At the transition-state theory on r²SCAN+rVV10 level, the reaction SiH4(g) + H* → SiH3* + H2(g) (exchange with a surface group; the molecule's Si atom gives one of its own H atoms to the leaving group, and takes the surface's) at a surface Si atom on Si(111):H (cell cross-section 1.15 nm² parallel to the surface) (remark: not checked against measurements) shows a log10 of the rate of crossing the barrier in s⁻¹ (from the gas at 1 Torr, per free site, 400 °C) of -11.0, a log10 of the rate of crossing the barrier in s⁻¹ (from the gas at 1 Torr, per free site, 600 °C) of -7.0, a log10 of the rate of crossing the barrier in s⁻¹ (from the gas at 1 Torr, per free site, 800 °C) of -4.5 and a log10 of the rate of crossing the barrier in s⁻¹ (from the gas at 1 Torr, per free site, 1000 °C) of -2.7.